Calcium incorporated on the carbon sublattice in 3C-SiC (#216) (charge state +3, 1 unpaired electron, off-center Ca, free-carrier scattering neglected) was studied in HSE06 (partly with r2SCAN force constants) + T-matrix and Boltzmann transport (remark: the same calculation in r2SCAN missed its lab check on dopants that give free carriers; the defect's scattering is probably a little low; leaves out scattering by the defect's spin or reorientation; may not be converged in the phonon mesh; from a small supercell, whose images affect the defect strongly), where its lattice heat conductivity for 1 × 10¹⁷ defects per cubic centimetre at 300 K equals 538 W m⁻¹ K⁻¹, its κ_ph (T = 300 K, n_def = 1 × 10¹⁸ cm⁻³) equals 515 W m⁻¹ K⁻¹, its phonon thermal conductivity at 300 K and a defect density of 1 × 10¹⁹ cm⁻³ equals 387 W m⁻¹ K⁻¹ and its κ_latt(300 K) at a defect concentration of 1×10²⁰ cm⁻³ equals 162 W m⁻¹ K⁻¹.

Ti on In's site in zinc-blende InAs (F-43m) (charge +1, no free-carrier scattering, 1e20 defects/cm³) was studied in PBEsol (partly with r2SCAN force constants) + T-matrix and Boltzmann transport (remark: the same calculation in r2SCAN missed its lab check on dopants that give free carriers; the defect's scattering is probably a little low; the host's gap nearly or wholly closes in this functional), where its lattice thermal conductivity at 300 K with defect scattering from force-constant changes only equals 13.3 W m⁻¹ K⁻¹.

Within HSE06 (partly with r2SCAN force constants) + T-matrix and Boltzmann transport, interstitial nickel in cubic BN (charge state q = 0) (remark: the same calculation in r2SCAN missed its lab check) is found to have a lattice heat conductivity for 1 × 10¹⁷ defects per cubic centimetre at 300 K of 897 W m⁻¹ K⁻¹, a κ_ph (T = 300 K, n_def = 1 × 10¹⁸ cm⁻³) of 847 W m⁻¹ K⁻¹, a phonon thermal conductivity at 300 K and a defect density of 1 × 10¹⁹ cm⁻³ of 626 W m⁻¹ K⁻¹ and a κ_latt(300 K) at a defect concentration of 1×10²⁰ cm⁻³ of 228 W m⁻¹ K⁻¹.

Within PBEsol (partly with r2SCAN force constants) + T-matrix and Boltzmann transport, Pt on Si's site in β-Si3N4 (P63/m) (charge -4, Pt relaxed off the site, no free-carrier scattering, 1e20 defects/cm³, averaged over directions) (remark: the same calculation in r2SCAN missed its lab check on dopants that give free carriers; the defect's scattering is probably a little low; this method makes the pure crystal's conductivity far too high) is found to have a lattice thermal conductivity at 300 K with defect scattering from force-constant changes only of 68.2 W m⁻¹ K⁻¹.